DFT (r2SCAN) gives Y3Te4 in No. 166 a signed spin polarisation of the current (majority +, minority −) of 0.00 %, an ωp,min over all directions of 0.79 eV, a highest Drude plasma frequency along any direction of 3.03 eV, a resistivity × mean free path (ρλ) of 43.6 10⁻¹⁶ Ω m², a resistivity–mean free path product along the most favorable axis of 30.1 10⁻¹⁶ Ω m² and a (ρλ)_max (worst axis) of 434.8 10⁻¹⁶ Ω m².
r2SCAN+rVV10 gives LiW3Te3 in P63/m a signed spin polarisation of the current (majority +, minority −) of 0.00 %, an rms Fermi velocity of 4.09 10⁵ m/s, an ωp,min over all directions of 0.26 eV, a resistivity × mean free path (ρλ) of 99.0 10⁻¹⁶ Ω m², a resistivity–mean free path product along the most favorable axis of 35.5 10⁻¹⁶ Ω m² and a (ρλ)_max (worst axis) of 922.1 10⁻¹⁶ Ω m².
DFT (r2SCAN) predicts that Au5Si3 in No. 30 has a signed spin polarisation of the current (majority +, minority −) of 0.00 %, an ωp,min over all directions of 3.43 eV, a highest Drude plasma frequency along any direction of 4.20 eV, a resistivity × mean free path (ρλ) of 21.7 10⁻¹⁶ Ω m², a resistivity–mean free path product along the most favorable axis of 18.7 10⁻¹⁶ Ω m² and a (ρλ)_max (worst axis) of 27.6 10⁻¹⁶ Ω m².
r2SCAN+rVV10 gives LuBiSe2 in No. 166 a signed spin polarisation of the current (majority +, minority −) of 0.00 %, an rms Fermi velocity of 10.06 10⁵ m/s, an ωp,min over all directions of 0.62 eV, a resistivity × mean free path (ρλ) of 33.8 10⁻¹⁶ Ω m², a resistivity–mean free path product along the most favorable axis of 22.7 10⁻¹⁶ Ω m² and a plasma frequency along the a axis of 4.67 eV.
DFT (r2SCAN) predicts that PtSi2 in No. 123 has a signed spin polarisation of the current (majority +, minority −) of 0.00 %, an ωp,min over all directions of 5.71 eV, a highest Drude plasma frequency along any direction of 5.79 eV, a resistivity × mean free path (ρλ) of 13.9 10⁻¹⁶ Ω m², a resistivity–mean free path product along the most favorable axis of 13.1 10⁻¹⁶ Ω m² and a (ρλ)_max (worst axis) of 14.3 10⁻¹⁶ Ω m².
r2SCAN+rVV10 gives Pb5Bi3 in No. 65 a signed spin polarisation of the current (majority +, minority −) of 0.00 %, an rms Fermi velocity of 10.36 10⁵ m/s, an ωp,min over all directions of 6.57 eV, a resistivity × mean free path (ρλ) of 11.5 10⁻¹⁶ Ω m², a resistivity–mean free path product along the most favorable axis of 10.8 10⁻¹⁶ Ω m² and a (ρλ)_max (worst axis) of 12.1 10⁻¹⁶ Ω m².
DFT (r2SCAN) predicts that Hf3Mn in No. 63 has a signed spin polarisation of the current (majority +, minority −) of 0.00 %, an ωp,min over all directions of 1.56 eV, a highest Drude plasma frequency along any direction of 2.99 eV, a resistivity × mean free path (ρλ) of 26.0 10⁻¹⁶ Ω m², a resistivity–mean free path product along the most favorable axis of 15.0 10⁻¹⁶ Ω m² and a (ρλ)_max (worst axis) of 41.2 10⁻¹⁶ Ω m².
DFT (r2SCAN) gives Cu4Se3 in No. 166 a signed spin polarisation of the current (majority +, minority −) of 0.00 %, an ωp,min over all directions of 1.83 eV, a highest Drude plasma frequency along any direction of 3.76 eV, a resistivity × mean free path (ρλ) of 16.4 10⁻¹⁶ Ω m², a resistivity–mean free path product along the most favorable axis of 12.6 10⁻¹⁶ Ω m² and a (ρλ)_max (worst axis) of 41.5 10⁻¹⁶ Ω m².
DFT (r2SCAN) gives V2RhIr in No. 38 a signed spin polarisation of the current (majority +, minority −) of 0.00 %, an ωp,min over all directions of 2.88 eV, a highest Drude plasma frequency along any direction of 4.19 eV, a resistivity × mean free path (ρλ) of 17.8 10⁻¹⁶ Ω m², a resistivity–mean free path product along the most favorable axis of 11.9 10⁻¹⁶ Ω m² and a (ρλ)_max (worst axis) of 23.9 10⁻¹⁶ Ω m².
DFT (r2SCAN) predicts that W3MoC3 in P63mc has a signed spin polarisation of the current (majority +, minority −) of 0.00 %, an ωp,min over all directions of 1.36 eV, a highest Drude plasma frequency along any direction of 3.83 eV, a resistivity × mean free path (ρλ) of 20.8 10⁻¹⁶ Ω m², a resistivity–mean free path product along the most favorable axis of 14.8 10⁻¹⁶ Ω m² and a (ρλ)_max (worst axis) of 107.9 10⁻¹⁶ Ω m².
DFT (r2SCAN) gives Hf3Ti in No. 187 a signed spin polarisation of the current (majority +, minority −) of 0.00 %, an ωp,min over all directions of 3.38 eV, a highest Drude plasma frequency along any direction of 4.04 eV, a resistivity × mean free path (ρλ) of 14.9 10⁻¹⁶ Ω m², a resistivity–mean free path product along the most favorable axis of 13.7 10⁻¹⁶ Ω m² and a (ρλ)_max (worst axis) of 17.9 10⁻¹⁶ Ω m².
DFT (r2SCAN) gives SnP in No. 164 a signed spin polarisation of the current (majority +, minority −) of 0.00 %, an ωp,min over all directions of 1.74 eV, a highest Drude plasma frequency along any direction of 1.99 eV, a resistivity × mean free path (ρλ) of 68.3 10⁻¹⁶ Ω m², a resistivity–mean free path product along the most favorable axis of 61.9 10⁻¹⁶ Ω m² and a (ρλ)_max (worst axis) of 86.2 10⁻¹⁶ Ω m².
DFT (r2SCAN) predicts that LuHfC2 in No. 166 has a signed spin polarisation of the current (majority +, minority −) of 0.00 %, an ωp,min over all directions of 6.21 eV, a highest Drude plasma frequency along any direction of 6.36 eV, a resistivity × mean free path (ρλ) of 8.8 10⁻¹⁶ Ω m², a resistivity–mean free path product along the most favorable axis of 8.8 10⁻¹⁶ Ω m² and a (ρλ)_max (worst axis) of 8.9 10⁻¹⁶ Ω m².
DFT (r2SCAN) gives Na7CN2 in No. 12 a signed spin polarisation of the current (majority +, minority −) of 0.00 %, a highest Drude plasma frequency along any direction of 4.73 eV, a resistivity × mean free path (ρλ) of 27.4 10⁻¹⁶ Ω m², a resistivity–mean free path product along the most favorable axis of 18.4 10⁻¹⁶ Ω m², an rms Fermi velocity of 7.79 10⁵ m/s and a plasma frequency along the a axis of 4.73 eV.
r2SCAN+rVV10 gives LiSb2S4 in No. 227 a signed spin polarisation of the current (majority +, minority −) of 0.00 %, an rms Fermi velocity of 2.33 10⁵ m/s, an ωp,min over all directions of 2.34 eV, a resistivity × mean free path (ρλ) of 22.7 10⁻¹⁶ Ω m², a resistivity–mean free path product along the most favorable axis of 22.7 10⁻¹⁶ Ω m² and a (ρλ)_max (worst axis) of 22.7 10⁻¹⁶ Ω m².
DFT (r2SCAN) gives CsCl-type NiAl a signed spin polarisation of the current (majority +, minority −) of 0.00 %, an ωp,min over all directions of 7.34 eV, a highest Drude plasma frequency along any direction of 7.34 eV, a resistivity × mean free path (ρλ) of 7.3 10⁻¹⁶ Ω m², a resistivity–mean free path product along the most favorable axis of 7.3 10⁻¹⁶ Ω m² and a (ρλ)_max (worst axis) of 7.3 10⁻¹⁶ Ω m².
DFT (r2SCAN) gives V5P3N in No. 193 a signed spin polarisation of the current (majority +, minority −) of 0.00 %, an ωp,min over all directions of 2.07 eV, a highest Drude plasma frequency along any direction of 3.08 eV, a resistivity × mean free path (ρλ) of 18.6 10⁻¹⁶ Ω m², a resistivity–mean free path product along the most favorable axis of 12.4 10⁻¹⁶ Ω m² and a (ρλ)_max (worst axis) of 24.9 10⁻¹⁶ Ω m².
DFT (r2SCAN) gives MgCu4P2 in No. 136 a signed spin polarisation of the current (majority +, minority −) of 0.00 %, an ωp,min over all directions of 2.59 eV, a highest Drude plasma frequency along any direction of 3.98 eV, a resistivity × mean free path (ρλ) of 31.1 10⁻¹⁶ Ω m², a resistivity–mean free path product along the most favorable axis of 19.2 10⁻¹⁶ Ω m² and a (ρλ)_max (worst axis) of 44.8 10⁻¹⁶ Ω m².
DFT (r2SCAN) predicts that HoScNi in No. 62 has a signed spin polarisation of the current (majority +, minority −) of 0.00 %, an ωp,min over all directions of 2.05 eV, a highest Drude plasma frequency along any direction of 2.96 eV, a resistivity × mean free path (ρλ) of 20.2 10⁻¹⁶ Ω m², a resistivity–mean free path product along the most favorable axis of 14.4 10⁻¹⁶ Ω m² and a (ρλ)_max (worst axis) of 25.7 10⁻¹⁶ Ω m².
DFT (r2SCAN) predicts that PtAu4 in No. 87 has a signed spin polarisation of the current (majority +, minority −) of 0.00 %, an ωp,min over all directions of 7.07 eV, a highest Drude plasma frequency along any direction of 7.29 eV, a resistivity × mean free path (ρλ) of 10.2 10⁻¹⁶ Ω m², a resistivity–mean free path product along the most favorable axis of 10.0 10⁻¹⁶ Ω m² and a (ρλ)_max (worst axis) of 10.7 10⁻¹⁶ Ω m².
DFT (r2SCAN) gives Re2BeB2 in P4/mbm a signed spin polarisation of the current (majority +, minority −) of 0.00 %, an ωp,min over all directions of 2.75 eV, a highest Drude plasma frequency along any direction of 4.07 eV, a resistivity × mean free path (ρλ) of 26.2 10⁻¹⁶ Ω m², a resistivity–mean free path product along the most favorable axis of 17.1 10⁻¹⁶ Ω m² and a (ρλ)_max (worst axis) of 35.6 10⁻¹⁶ Ω m².
DFT (r2SCAN) predicts that cubic NiP2 in No. 205 has a signed spin polarisation of the current (majority +, minority −) of 0.00 %.
DFT (r2SCAN) gives Ta3BC2 in No. 63 a signed spin polarisation of the current (majority +, minority −) of 0.00 %, an ωp,min over all directions of 1.76 eV, a highest Drude plasma frequency along any direction of 5.56 eV, a resistivity × mean free path (ρλ) of 17.5 10⁻¹⁶ Ω m², a resistivity–mean free path product along the most favorable axis of 11.8 10⁻¹⁶ Ω m² and a (ρλ)_max (worst axis) of 85.9 10⁻¹⁶ Ω m².
DFT (r2SCAN) predicts that BeAlB4 in No. 191 has a signed spin polarisation of the current (majority +, minority −) of 0.00 %, an ωp,min over all directions of 7.77 eV, a highest Drude plasma frequency along any direction of 9.62 eV, a resistivity × mean free path (ρλ) of 10.1 10⁻¹⁶ Ω m², a resistivity–mean free path product along the most favorable axis of 7.9 10⁻¹⁶ Ω m² and a (ρλ)_max (worst axis) of 11.8 10⁻¹⁶ Ω m².
r2SCAN+rVV10 gives CrB-type SrGe in Cmcm a signed spin polarisation of the current (majority +, minority −) of 0.00 %, an rms Fermi velocity of 5.20 10⁵ m/s, an ωp,min over all directions of 1.52 eV, a resistivity × mean free path (ρλ) of 41.1 10⁻¹⁶ Ω m², a resistivity–mean free path product along the most favorable axis of 25.7 10⁻¹⁶ Ω m² and a (ρλ)_max (worst axis) of 91.2 10⁻¹⁶ Ω m².
DFT (r2SCAN) predicts that Ag3SeS2 in No. 119 has a signed spin polarisation of the current (majority +, minority −) of 0.00 %, an ωp,min over all directions of 4.45 eV, a highest Drude plasma frequency along any direction of 4.79 eV, a resistivity × mean free path (ρλ) of 11.0 10⁻¹⁶ Ω m², a resistivity–mean free path product along the most favorable axis of 10.4 10⁻¹⁶ Ω m² and a (ρλ)_max (worst axis) of 12.3 10⁻¹⁶ Ω m².
r2SCAN+D4 gives HfI in No. 129 a signed spin polarisation of the current (majority +, minority −) of 0.00 %, an rms Fermi velocity of 2.64 10⁵ m/s, a plasma frequency along the a axis of 1.78 eV, an unscreened plasma frequency along b of 1.78 eV, a c-axis plasma frequency of 1.35 eV and an ωp,min over all directions of 1.35 eV.
DFT (r2SCAN) gives HfZn2In in No. 123 a signed spin polarisation of the current (majority +, minority −) of 0.00 %, an ωp,min over all directions of 5.01 eV, a highest Drude plasma frequency along any direction of 5.47 eV, a resistivity × mean free path (ρλ) of 15.5 10⁻¹⁶ Ω m², a resistivity–mean free path product along the most favorable axis of 13.2 10⁻¹⁶ Ω m² and a (ρλ)_max (worst axis) of 17.1 10⁻¹⁶ Ω m².
DFT (r2SCAN) gives Nb2OF4 in No. 229 a signed spin polarisation of the current (majority +, minority −) of -43 %, an ωp,min over all directions of 2.19 eV, a highest Drude plasma frequency along any direction of 2.19 eV, a resistivity × mean free path (ρλ) of 29.1 10⁻¹⁶ Ω m², a resistivity–mean free path product along the most favorable axis of 29.1 10⁻¹⁶ Ω m² and a (ρλ)_max (worst axis) of 29.1 10⁻¹⁶ Ω m².
DFT (r2SCAN) predicts that Ho2AgIn3 in No. 156 has a signed spin polarisation of the current (majority +, minority −) of 0.00 %, an ωp,min over all directions of 1.60 eV, a highest Drude plasma frequency along any direction of 2.67 eV, a resistivity × mean free path (ρλ) of 50.4 10⁻¹⁶ Ω m², a resistivity–mean free path product along the most favorable axis of 40.4 10⁻¹⁶ Ω m² and a (ρλ)_max (worst axis) of 99.4 10⁻¹⁶ Ω m².
DFT (r2SCAN) gives MgAu4Zn3 in No. 166 a signed spin polarisation of the current (majority +, minority −) of 0.00 %, an ωp,min over all directions of 8.04 eV, a highest Drude plasma frequency along any direction of 8.67 eV, a resistivity × mean free path (ρλ) of 9.7 10⁻¹⁶ Ω m², a resistivity–mean free path product along the most favorable axis of 9.3 10⁻¹⁶ Ω m² and a (ρλ)_max (worst axis) of 10.8 10⁻¹⁶ Ω m².
DFT (r2SCAN) predicts that Ir2B3 in No. 194 has a signed spin polarisation of the current (majority +, minority −) of 0.00 %, an ωp,min over all directions of 2.16 eV, a highest Drude plasma frequency along any direction of 5.55 eV, a resistivity × mean free path (ρλ) of 14.8 10⁻¹⁶ Ω m², a resistivity–mean free path product along the most favorable axis of 10.7 10⁻¹⁶ Ω m² and a (ρλ)_max (worst axis) of 62.3 10⁻¹⁶ Ω m².